DFT results

GeWO₅ (Pmc2₁, no. 26) was studied in DFT (PBEsol), where its formation energy from the elements equals -1.8 eV per atom. SnPbPAs (R3m, no. 160) was studied in AM05+SOC (remark: doubtful: it includes the strain energy of another functional's geometry), where its formation energy from the elements equals 0.2 eV per atom. AlB₂N₂P (P3m1, no. 156) was studied in DFT (PBE) (remark: doubtful: it includes the strain energy of another functional's geometry), where its formation energy from the elements equals -0.6 eV per atom. ZnGeN₂ (R3m, no. 160) was studied in PET-OMat-S+D3(BJ) (machine-learned potential), where its formation energy from the elements equals -0.2 eV per atom. Au2Se3 (Fdd2) was studied in DFT (r2SCAN) (remark: doubtful), where its formation energy from the elements equals 0.0 eV per atom. Within DFT (LDA), HgPbI₄ (R-3m, no. 166) is found to have a formation energy from the elements of -0.8 eV per atom. Within RPBE, rhombohedral In₂O₃ (remark: doubtful: it includes the strain energy of another functional's geometry) is found to have a formation energy from the elements of -1.4 eV per atom. In experiments on it, the formation enthalpy is -925.92 kJ/mol (α, 298 K). RuHfB (P-62m, no. 189) was studied in DFT (r2SCAN) (remark: doubtful: it includes the strain energy of another functional's geometry), where its formation energy from the elements equals -0.8 eV per atom.